Compound & Space group & Case & Method & Remark & Result & measured \\
\hline
ZrTiNi6 & Cmmm & - & SOGGA & - & ΔE$_{f}$ -0.4 eV/atom & - \\
hexagonal Ru$_{3}$Ni$_{3}$Ge$_{2}$Si & P$\bar{6}$2m & - & DFT-PBEsol & - & bulk modulus B 244 GPa & - \\
monoclinic ordered SrNiRuSi$_{1.5}$Ge$_{0.5}$ & C2 & -1.5% biaxial strain in the (001) plane & DFT (r2SCAN) & - & a-axis length 5.622 angstrom; unit-cell parameter b 10.72 angstrom; lattice constant c 5.746 angstrom; ρ$_{calc}$ 6.248 g/cm3; ⟨d$_{NN}$⟩ 2.497 angstrom; minimum first-shell distance around Ru 2.322 angstrom & - \\
monoclinic CaMg$_{3}$Se$_{4}$ & Cm & at 3 GPa & evGW0@PBEsol & - & calculated smallest direct gap 3.283 eV & - \\
orthorhombic Zr$_{2}$Ag$_{3}$Ge & Pmm2 & on the lattice of Zr2Zn3Ge & HSE12s & - & mean density of states in a window of roughly ±0.2 eV centred on E$_{F}$ 0.555 states/eV per atom & - \\
tetragonal Sc$_{5}$TiW$_{2}$Zn$_{4}$ & I4mm & - & PET-OMat-S (machine-learned potential) & - & bulk modulus B 87 GPa & - \\
monoclinic GaAlS$_{2}$Se & Cm & - & PBEsol on HSE06 bands+SOC & - & 300 K electron mobility averaged over x, y and z 227.3 cm² V⁻¹ s⁻¹; longitudinal electron mobility (parallel to stress, 300 K) 238.7 cm² V⁻¹ s⁻¹; average μ$_{e}$ perpendicular to the stress direction at T = 300 K 221.6 cm² V⁻¹ s⁻¹; directionally averaged hole mobility at 300 K 15.57 cm² V⁻¹ s⁻¹; longitudinal hole mobility μ$_{h}$ (along the stress, T = 300 K) 30.05 cm² V⁻¹ s⁻¹; μ$_{p}$ (⊥ stress, avg., 300 K) 8.334 cm² V⁻¹ s⁻¹ & - \\
trigonal ZrSn$_{3}$S$_{4}$Se$_{4}$ & P3m1 & - & rVV10 & - & lowest zone-centre optic mode frequency (negative when imaginary) 45.00 cm^-1 & - \\
trigonal Ir$_{3}$Si$_{2}$ & P$\bar{3}$m1 & - & hybrid DFT (HSE06) & - & calculated electronic band gap 0.0 eV & - \\
rhombohedral Pb$_{3}$SnO$_{6}$ & R$\bar{3}$ & - & hybrid DFT (HSE06) & - & a-axis length 5.904 angstrom; lattice constant c 14.19 angstrom; ρ$_{calc}$ 9.722 g/cm3; ⟨d$_{NN}$⟩ 2.176 angstrom; minimum first-shell distance around Pb 2.167 angstrom; longest Pb–X distance (X = first-shell neighbor) 2.621 angstrom & - \\
rhombohedral CsLaS$_{2}$ & R3m & - & LDA+SOC & - & calculated electronic band gap 2.4 eV & - \\
tetragonal BaY$_{3}$ & P4/mmm & - & DFT (LDA) & doubtful: it includes the strain energy of another functional's geometry & ΔE$_{f}$ 0.2 eV/atom & - \\
tetragonal Ti$_{2}$NiB$_{2}$ & P4/mbm & - & optB86b-vdW & - & mean density of states in a window of roughly ±0.2 eV centred on E$_{F}$ 0.696 states/eV per atom & - \\
orthorhombic ordered Nb$_{0.5}$Ta$_{1.5}$Si & Fmm2 & - & PET-OMat-S (machine-learned potential) & without LO-TO splitting & highest Γ-point phonon frequency 416 cm^-1 & - \\
cubic RhNiCuSi & F$\bar{4}$3m & - & DFT (LDA) & - & mean density of states in a window of roughly ±0.2 eV centred on E$_{F}$ 0.540 states/eV per atom; average Fermi velocity 4.524 10⁵ m/s & - \\
MnCoTe & F-43m & +3% uniaxial strain along [111] & PET-OMat-S (machine-learned potential) & - & ΔE vs. the undeformed cell 5.580 meV atom⁻¹; longitudinal stress in uniaxial tension (+) or compression (−) 3.620 GPa & - \\
orthorhombic dititanium nitride & Cmcm & - & hybrid DFT (HSE06) & - & mean density of states in a window of roughly ±0.2 eV centred on E$_{F}$ 0.322 states/eV per atom & - \\
tetragonal Rh$_{2}$Pd$_{3}$ & I4/mmm & - & DFT-PBEsol & - & lowest zone-centre optic mode frequency (negative when imaginary) 93.63 cm^-1 & - \\
tetragonal Ca$_{4}$AuCu & I422 & -1% biaxial strain in the (001) plane & DFT-PBEsol & without LO-TO splitting & highest Γ-point phonon frequency 199 cm^-1 & - \\
orthorhombic germanium ditelluride & Fdd2 & - & hybrid DFT (HSE06) & - & calculated electronic band gap 1.3 eV & GeTe2 (phase not stated): optical gap 0.84 eV (film, annealed at 80 °C, partly crystallised, Tauc plot) \\
orthorhombic TaNb$_{2}$W$_{3}$ & Amm2 & - & MS-PBEl & - & atomic volume 17 Å3/atom & - \\
MgZnSe2 & R-3m & -2% biaxial strain in the (0001) plane & DFT-PBEsol & - & a-axis length 3.719 angstrom; lattice constant c 18.83 angstrom; ρ$_{calc}$ 5.469 g/cm3; ⟨d$_{NN}$⟩ 2.641 angstrom; minimum first-shell distance around Mg 2.699 angstrom; longest Mg–X distance (X = first-shell neighbor) 2.699 angstrom & - \\
orthorhombic Zn$_{2}$In & Pmmn & - & hybrid DFT (HSE06) & - & mean density of states in a window of roughly ±0.2 eV centred on E$_{F}$ 0.324 states/eV per atom & - \\
Y2RuSi & P4/mmm & - & WC & - & mean density of states in a window of roughly ±0.2 eV centred on E$_{F}$ 0.469 states/eV per atom; average Fermi velocity 5.412 10⁵ m/s & - \\